r2SCAN meta-GGA predicts that aluminum tungsten nitride (Al₂WN₄) (Fd3̄m) has a mass density of 6.93 g/cm³, an energy relative to competing phases of 112 meV atom⁻¹ and a cohesive energy (E_coh) of 5.92 eV per atom.
r2SCAN meta-GGA gives the (11-20) surface of Ti3CrCo6Si2 (P3m1) a surface energy γ of 2.51 J/m^2.